According to HSE06, NaTcO(AsO4) [C2/c, No. 15] has a maximum local moment m_max of 1.51 μ_B, a saturation magnetisation μ_0M_s of 0.00 T and an energy of the lowest non-ferromagnetic order relative to the ferromagnetic state of -206 meV per magnetic atom.
At the PBEsol level, Ti3Mn4Al [Im-3m] shows a maximum local moment m_max of 1.31 μ_B, a saturation magnetisation μ_0M_s of 0.47 T, a magnitude of the spin polarisation P at the Fermi energy of 55 % and an energy of the lowest non-ferromagnetic order relative to the ferromagnetic state of 76 meV per magnetic atom.
According to r2SCAN+rVV10, pyrite-type CoSe2 has a maximum local moment m_max of 1.09 μ_B, a saturation magnetisation μ_0M_s of 0.23 T, a magnitude of the spin polarisation P at the Fermi energy of 96 % and an energy of the lowest non-ferromagnetic order relative to the ferromagnetic state of 99 meV per magnetic atom.
At the r2SCAN+rVV10 level, Co2Sc2Se5 [P3m1, No. 156] (remark: the magnetic order is undecided) shows a maximum local moment m_max of 2.00 μ_B and a saturation magnetisation μ_0M_s of 0.00 T.
According to r2SCAN, Ba2La2NiAs4 [P21/c] (remark: the magnetic order is undecided) has a maximum local moment m_max of 0.23 μ_B, a saturation magnetisation μ_0M_s of 0.01 T, a magnitude of the spin polarisation P at the Fermi energy of 27 % and an energy of the lowest non-ferromagnetic order relative to the ferromagnetic state of 0.0 meV per magnetic atom.
At the r2SCAN+U level, CuO [Pm-3m, No. 221] shows a maximum local moment m_max of 0.51 μ_B, a saturation magnetisation μ_0M_s of 0.00 T, a magnitude of the spin polarisation P at the Fermi energy of 0.00 % and an energy of the lowest non-ferromagnetic order relative to the ferromagnetic state of -107 meV per magnetic atom. Measurements on CuO (C2/c) find an ordered moment of 0.65 μB (for Cu).
At the r2SCAN level, Sc3Si [Cmcm, No. 63] shows a maximum local moment m_max of 0.30 μ_B, a saturation magnetisation μ_0M_s of 0.00 T, a magnitude of the spin polarisation P at the Fermi energy of 0.00 % and an energy of the lowest non-ferromagnetic order relative to the ferromagnetic state of -23.9 meV per magnetic atom.
At the r2SCAN+U+rVV10 level, CrVF8 [P-1] shows a maximum local moment m_max of 2.37 μ_B, a saturation magnetisation μ_0M_s of 0.00 T and an energy of the lowest non-ferromagnetic order relative to the ferromagnetic state of -3 meV per magnetic atom.
According to r2SCAN+U+rVV10, Bi2CuCoO6 [Cm, No. 8] has a maximum local moment m_max of 1.71 μ_B, a saturation magnetisation μ_0M_s of 0.00 T and an energy of the lowest non-ferromagnetic order relative to the ferromagnetic state of -1.8 meV per magnetic atom.
According to r2SCAN, Fe4Al2GeSi [P1] has a maximum local moment m_max of 1.98 μ_B, a saturation magnetisation μ_0M_s of 0.81 T, a magnitude of the spin polarisation P at the Fermi energy of 45 % and an energy of the lowest non-ferromagnetic order relative to the ferromagnetic state of 37 meV per magnetic atom.
At the r2SCAN level, MgTi2Au [Pmmm, No. 47] shows a maximum local moment m_max of 0.50 μ_B, a saturation magnetisation μ_0M_s of 0.00 T, a magnitude of the spin polarisation P at the Fermi energy of 0.00 % and an energy of the lowest non-ferromagnetic order relative to the ferromagnetic state of -6 meV per magnetic atom.
According to r2SCAN, Zr3V5Bi [Ama2, No. 40] (remark: the magnetic order is undecided) has a maximum local moment m_max of 1.46 μ_B, a saturation magnetisation μ_0M_s of 0.09 T and a magnitude of the spin polarisation P at the Fermi energy of 3 %.